Computed values

In3Te2SeS in P-1
functional: r2SCAN
mean distance from Se to its 5 nearest neighbours: 2.865 Å

Pb6Te3SeBr4 in P1, #1
functional: r2SCAN
mean distance from Se to its 5 nearest neighbours: 3.054 Å

FeCu4Se2S2 in Fmm2, #42
functional: r2SCAN
mean distance from Se to its 5 nearest neighbours: 2.414 Å